Simulation summary

Al(CH₃)₂Cl adsorbate on Al-terminated γ-TiAl (110) by RPBE//rev-vdW-DF2 (remark: the same calculation in rev-vdW-DF2 missed its lab check) => adsorption energy ΔE_ads (exothermic negative) -0.50 eV, formation energy relative to Al(s), CH₄(g), HCl(g) and H₂(g) -0.25 eV
cyclo[C(CH3)CH2CH2CH2CH] adsorbed on Si-terminated ZrSi2(021) (axes c < a < b) by rev-vdW-DF2 (remark: this method missed its lab check) => adsorption energy ΔE_ads (exothermic negative) -1.07 eV, ΔE_form (ref. CH₄(g) and H₂(g)) 4.17 eV
InMe3 adsorbed on Si0.5Ge0.5(100)-(2×1), with one H on each dimer atom, coverage 0.82 per nm², intact by r²SCAN+rVV10 (remark: not checked against measurements; one random arrangement of the alloy; at best metastable, as a reacted form is lower in r2SCAN+rVV10) => adsorbate binding energy E_b (more negative = stronger binding) -0.54 eV
S adatom on the bare α-Al₂O₃(0001) surface, coverage 0.73 per nm² by ωB97M-V//r²SCAN+rVV10 (remark: not checked against measurements) => adsorbate binding energy E_b (more negative = stronger binding) -1.89 eV
CH₂CHOH adsorbate on Ni(111) by rev-vdW-DF2 (remark: this method missed its lab check) => adsorption energy ΔE_ads (exothermic negative) -1.07 eV, ΔE_f (vs. CH₄(g), H₂O(g), H₂(g)) 1.88 eV
H₂O on freestanding 1L-MoSe₂, coverage 0.66 per nm², intact by ωB97M-V//r²SCAN+rVV10 (remark: not checked against measurements) => adsorbate binding energy E_b (more negative = stronger binding) -0.14 eV
imidazole adsorbed on bare Cu(111), coverage 1.14 per nm², intact by rev-vdW-DF2 (remark: the same calculation in r2SCAN+rVV10 missed its lab check) => adsorbate binding energy E_b (more negative = stronger binding) -0.85 eV
benzene adsorbed on bare β-Mo2N(001), coverage 0.69 per nm², intact by r²SCAN+rVV10 (remark: this method missed its lab check; the surface is metastable, as it has a lower form) => adsorbate binding energy E_b (more negative = stronger binding) -2.72 eV